Compound & Space group & System & Method & Remark & Result \\
\hline
Sc5MoN6 & C2/m & - & r²SCAN & - & largest atomic magnetic moment 1.17 μB; saturation magnetization 0.00 T; magnitude of the spin polarisation of the Fermi-level density of states 0.00 %; energetic preference for ferromagnetism over the lowest-lying alternative ordering -69 meV per magnetic atom \\
Pm$\bar{3}$m NiAl(110)/Pnnm OsAs$_{2}$(001) junction & - & - & r²SCAN+rVV10 & - & shortest nearest-neighbour distance across the interface 2.33 Å; interfacial dipole energy -0.125 eV \\
Fm$\bar{3}$m BaO(100)/F$\bar{4}$3m GaP(110) junction, fit 2 & - & - & r²SCAN+rVV10 & - & W$_{sep}$ 0.640 J/m2; shortest nearest-neighbour distance across the interface 1.85 Å; interfacial dipole energy -2.60 eV \\
P4/mmm TiAl(110) on Pnnm RuSb2(010) & - & - & r²SCAN+rVV10 & this method failed a lab check: work of separation & W$_{sep}$ 2.06 J/m2 \\
In2Se3-tet/Sb$_{2}$Te$_{3}$ heterobilayer & - & - & r²SCAN+rVV10 & - & adhesion energy 13.8 meV Å⁻²; interlayer distance 3.52 Å; interface dipole potential step 0.132 eV \\
Im$\bar{3}$m Mo(110)/Pm$\bar{3}$m KHgF$_{3}$(110) junction & - & - & r²SCAN+rVV10 & this method failed a lab check: work of separation & W$_{sep}$ 2.72 J/m2 \\
Ba2HfO4 & I4/mmm & partner: Cu(001) & r²SCAN & - & r2SCAN work of adhesion to Cu(001) 0.57 J/m2 \\
P4/nmm Bi$_{2}$OS$_{2}$(001)/Fm$\bar{3}$m CaF$_{2}$(111) junction & - & - & r²SCAN+rVV10 & - & W$_{sep}$ 0.294 J/m2; shortest nearest-neighbour distance across the interface 2.93 Å; interfacial dipole energy 0.185 eV \\
Sc(10$\bar{1}$0)–monolayer GaTe interface & - & - & r²SCAN+rVV10 with HSE06 band edges & the sheet didn't stay whole; this method failed a lab check: a barrier's change between two contacts, against spectra & Schottky barrier to the conduction band 1.16 eV; Schottky barrier to the valence band 0.960 eV \\
Fm-3m Al(110) on C2/m GaTe(20-1) & - & - & r²SCAN+rVV10 & - & shortest nearest-neighbour distance across the interface 3.18 Å; interfacial dipole energy 0.144 eV \\
P6$_{3}$/mmc Nb$_{4}$AlC$_{3}$(0001)/I4/mcm RbN$_{3}$(100) junction & - & - & r²SCAN+rVV10 & this method failed a lab check: work of separation & W$_{sep}$ 1.76 J/m2 \\
Pmc21 ScAlN2(110) [wurtzite (10-10)] on Fm-3m CaS(100) & - & - & r²SCAN+rVV10 & - & W$_{sep}$ 0.893 J/m2; shortest nearest-neighbour distance across the interface 2.51 Å; interfacial dipole energy -0.325 eV \\